Computed values

black P [Cmce], +4.5% shear strain between [100] and [001]; LDA (VWN); computed energy band gap: 0.00 eV; vs lab value: unstrained P (black phosphorus, Cmce): band gap 0.3 eV (bulk)
MgZnSeTe [R3m], +1.6% biaxial strain in the (0001) plane, other dimensions held; DSH; computed energy band gap: 2.78 eV
TiPdB [P-3m1]; HSE06; computed energy band gap: 0.00 eV
Zn2SSe [P-4m2], +2.4% biaxial strain in the (001) plane, other dimensions held; PBEsol; computed energy band gap: 1.40 eV
AlB4N4P [R3m]; HSE06; computed energy band gap: 0.44 eV
BiSbSTeSe [Cm]; LDA; computed energy band gap: 0.20 eV
ZnCdOS [Cc]; HSE06; computed energy band gap: 1.76 eV
MgTiAuZn [F-43m]; MS2; computed energy band gap: 0.00 eV
Ca3PtO4 [I4/mmm]; PBEsol; computed energy band gap: 1.87 eV
In2SSe2 [Cm]; r2SCAN+rVV10; computed energy band gap: 0.61 eV
SrBiBS4 [C2/m], +2.4% biaxial strain in the (100) plane; HSE06; computed energy band gap: 2.67 eV
ScPt2In [I-4m2]; BEEF-vdW; computed energy band gap: 0.00 eV
CsCo2P2 [I4/mmm], +1.6% uniaxial strain along [001], other dimensions held; r²SCAN; computed energy band gap: 0.00 eV
Hf2ZrSSe5 [Cm], +2% biaxial strain in the (001) plane; r²SCAN; computed energy band gap: 1.01 eV
RuPdAlGa [Pmmm], on the lattice of RuPdZnGa; HISS; computed energy band gap: 0.00 eV
Rb2AgIrCl6 [I4/m]; r²SCAN; computed energy band gap: 1.27 eV